Computed values

Formula; Case; Method; Remark; Substitution energy E_sub [eV]
wolframite-type NiMoO4; Be incorporated on the Ni sublattice, 1 in 4; r²SCAN+rVV10; not the ground state; -2.76